DFT results

[PBE] HfNiGe2Si2 in F222, on the lattice of TiNiGe2Si2: calculated VBM–CBM gap = 0.00 eV